Simulation summary

1. tetragonal Cu$_{2}$AlBSe$_{4}$ (I-4, no. 82): HSEsol (remark: without LO-TO splitting) top optical phonon 583 cm-1
2. hexagonal YTeF (P-6m2, no. 187): DFT-PBEsol (remark: without LO-TO splitting) top optical phonon 271 cm-1
3. tetragonal K$_{2}$Na$_{2}$SeTe (P4mm, no. 99): PET-OMat-S (machine-learned potential) (remark: without LO-TO splitting) top optical phonon 190 cm-1
4. orthorhombic CoB$_{2}$ (Pmmn, no. 59): PET-OMat-S (machine-learned potential) (remark: without LO-TO splitting) top optical phonon 794 cm-1
5. monoclinic CaClI (C2/m, no. 12), uniaxially strained by +3% along [001], zero transverse strain: r²SCAN+D3(BJ) (remark: without LO-TO splitting) top optical phonon 236 cm-1
6. orthorhombic In$_{3}$GaP$_{2}$Sb$_{2}$ (Pmm2, no. 25): DFT-PBEsol (remark: without LO-TO splitting) top optical phonon 299 cm-1
7. BeZn2SeTeS (Cm): DFT-r2SCAN (remark: without LO-TO splitting) top optical phonon 528 cm-1
8. Sr2Pt2GaGe (P4mm): DFT-HSE06 (remark: without LO-TO splitting) top optical phonon 175 cm-1
9. tetragonal Co$_{2}$HfSi$_{2}$ (I4/mmm, no. 139): DFT-HSE06 (remark: without LO-TO splitting) top optical phonon 534 cm-1
10. cubic ZrIrSb (F-43m, no. 216): DFT (LDA) (remark: without LO-TO splitting) top optical phonon 207 cm-1
11. tetragonal BaCdAl (I4/mmm, no. 139): DFT-r2SCAN (remark: without LO-TO splitting) top optical phonon 222 cm-1
12. tetragonal SnO$_{2}$ (I-4, no. 82): DFT-HSE06 (remark: without LO-TO splitting) top optical phonon 888 cm-1; vs lab value: SnO2 (rutile, P42/mnm): highest zone-centre phonon = 777 cm⁻¹ (single crystal, B2g mode)